Within HSE06, the Hf-Zr-Ga-Al compound Hf2ZrGa3Al6 in Fmmm is found to have a bulk modulus K of 112 GPa.
the Ta-Ti-Co compound Ta3TiCo2 in Fmm2 was studied in PBEsol, where its volume per atom equals 14.8 Å^3/atom.
gold indium antimonide (Au2In3Sb) in R3m was studied in PBEsol+SOC, where its density of electronic states g(E) within roughly 0.2 eV on either side of the Fermi level equals 0.384 states/eV per atom.
Within HSE06, lithium scandium nickel germanide (LiScNiGe) in F-43m is found to have a computed electronic band gap of 0.90 eV.
Within r2SCAN, Ga2SSe2 in I4_1md is found to have a computed electronic band gap of 2.32 eV.
Ca6SnPbNF in F-43m was studied in r2SCAN, where its electron effective mass equals 0.08 m_e.
Within LDA, ZnCd3SeTe3 in Pmm2 (remark: without LO-TO splitting) is found to have a highest-frequency Γ mode without LO–TO splitting of 192 cm^-1.
Within HSE06, MgPb3SnTe5 in R3m is found to have a formation energy from the elements of -0.52 eV atom⁻¹.
Within TPSSh, Zn2OSe in I-42d is found to have a volume per atom of 16.6 Å^3/atom.
Within PBEsol, CdAs2 (cadmium diarsenide) in I4_122 (uniaxial strain ∥ [110]: -2.4%) is found to have a volume per atom of 24.3 Å^3/atom.
Within r²SCAN+D3(BJ), AgGeSeS2 in C2/m (+3% biaxial strain parallel to (001)) (remark: without LO-TO splitting) is found to have a highest-frequency Γ mode without LO–TO splitting of 397 cm^-1.
Zn2Si in Fm-3m was studied in PET-OMAD-S (machine-learned potential), where its longitudinal acoustic velocity (polycrystalline average) equals 4.275 km s⁻¹, its isotropic aggregate VS equals 1.312 km s⁻¹ and its elastic Debye temperature θD equals 175.1 K.